Zn24Hg7GeSe32 (space group Cm) was studied in HSEsol, where its volume equals 23.8 Å³ per atom. Within GLLB-SC, Bi2Si3O9 (space group P63/m) is found to have a computed excess of the least direct gap over the band gap in GLLB-SC of 0.00 eV. Within LDA, SrPdGa3 (space group Cmcm) is found to have a density of 7.05 g/cm³, an energy above competing phases of -30 meV/atom and a states at Fermi level of 0.27 per eV per atom. The (100) face of lanthanum dysprosium oxide (LaDyO3) (space group Pnma) was studied in r2SCAN (remark: 4f levels left out), where its ionization potential equals 5.39 eV. barium ruthenium oxide (Ba2RuO3) (space group Immm) was studied in r2SCAN+rVV10, where its volume equals 17.3 Å³ per atom. The (001) surface of α-Sr2VO4 (space group I4/mmm) was studied in r2SCAN (remark: on (001), next to O and Sr), where its barrier to splitting adsorbed H2 in r2SCAN equals 0.27 eV, its barrier to splitting gaseous H2 in r2SCAN equals 0.184 eV, its energy of H2's fragments side by side in r2SCAN equals 0.15 eV and its transition-state energy for splitting H2 in r2SCAN equals 0.18 eV. Rb2CuTaS4 (space group Fddd) was studied in r2SCAN, where its depth of the self-trapped hole's level equals 0.59 eV and its hole self-trapping energy equals 0.19 eV. The (001) surface of BaRuB (space group P4/nmm) was studied in r2SCAN (remark: on (001), with the saddle 0.25 eV below the gas), where its barrier to splitting gaseous H2O in r2SCAN equals 0.00 eV. Within r2SCAN+U+rVV10, the (10-10) face of cesium molybdenum chloride (Cs3Mo2Cl9) (space group P6_3/mmc) is found to have an ionization potential of 6.05 eV. Within r2SCAN, the (100) face of Hf2VFeAl2 intermetallic (space group Amm2) is found to have a surface energy of 1.84 J/m². Within r2SCAN+D4, AsS (space group Pbcn) is found to have an exfoliation energy of 23.9 meV/Å², a depth of a free layer's highest filled level below the vacuum's of 5.231 eV, a net moment of a free layer of 0 μB per nm², a computed excess of a free layer's least direct gap over its band gap of 0.00 eV and a computed excess of a free layer's band gap over the crystal's of 0.89 eV. Within r2SCAN, harmonic, PrAu2In (space group Fm-3m) is found to have a lowest optical phonon at Γ (negative if imaginary) by r2SCAN of 64 cm⁻¹, a highest phonon at Γ without the LO shift by r2SCAN of 122 cm⁻¹, a lowest phonon among the waves that double the cell (negative if imaginary) by r2SCAN of -10 cm⁻¹, a most imaginary phonon (negative, or 0 if there is none) by r2SCAN of -10 cm⁻¹ and a top of the phonon spectrum by r2SCAN of 139 cm⁻¹. Within r2SCAN, the (001) face of samarium niobium silicide (SmNbSi) (space group P4/nmm) is found to have a surface energy of 0.77 J/m². Ca2Ag2Hg intermetallic (space group P4/mbm) was studied in r2SCAN+rVV10, where its bulk modulus equals 47 GPa. Within r2SCAN, silver indium gallium selenide (Ag2InGaSe4) (space group I-42m) is found to have a formation energy of -0.52 eV per atom. A neutral vacancy on the Bi sublattice (VBi) in CaRhBi2 intermetallic (space group Cmcm) (Bi-rich) was studied in r2SCAN+rVV10, where its formation energy equals 1.10 eV. The (031) surface of RuIr2 (space group Immm) was studied in r2SCAN, where its work function equals 5.34 eV. barium indium fluoride (BaInF5) (space group P2_12_12_1) was studied in r2SCAN, where its volume equals 14.2 Å³ per atom. Within r2SCAN, KSbO3-type Ir3La3O11 is found to have a shear modulus of 57 GPa and a Young's modulus of 153 GPa. Within HSE06, Ba3Pd2Sn2 intermetallic (space group Pbcm) is found to have a computed band gap of 0.00 eV. The (10-11) face of palladium boride (Pd7B3) (space group P6_3mc) was studied in r2SCAN, where its surface energy equals 1.64 J/m². The (100) face of zirconium beryllium phosphide (Zr3BeP2) (space group Pnma) was studied in r2SCAN+rVV10, where its surface energy equals 2.12 J/m². Within r2SCAN, NpTi2O6 (space group C2/m) is found to have a formation energy of -3.46 eV per atom. Ga2ZnGeN4 (space group Pmn2_1) (carriers: holes) was studied in HSE06 with spin-orbit coupling where it matters, at 300 K, where its density-of-states mass of the holes in HSE06 equals 2.01 mₑ. Within HSE06, CdTiB2O6 (space group R-3) is found to have a computed least direct gap of 4.59 eV. Within r2SCAN+rVV10, the (100) surface of defect chalcopyrite HgGa2Te4 (space group I-4) is found to have a surface energy of 0.48 J/m². Within r2SCAN, GaCuSeS (space group Cc) is found to have a density of 5.04 g/cm³, an energy above competing phases of 5 meV/atom and a cohesive energy of 3.69 eV/atom. Hf2CBi (space group P6_3/mmc) was studied in r2SCAN, where its volume equals 18.1 Å³ per atom. SnHgAg2Se2S2 (space group Pc) (carriers: holes) was studied in HSE06 with spin-orbit coupling where it matters, averaged at 300 K, over all directions, where its mean hole mass in HSE06 equals 1.05 mₑ. Within DD-r2SCANH with spin-orbit coupling, calcium indium iodide (CaInI3) (space group Cmcm) is found to have an excess of the least direct gap over the band gap by DD-r2SCANH of 0.14 eV. AgNO3 (space group R3c) was studied in r2SCAN, where its net magnetic moment equals 0.00 μB per atom. Within r2SCAN, the (001) surface of NdLuO3 (space group Pnma) is found to have a surface energy of 1.34 J/m².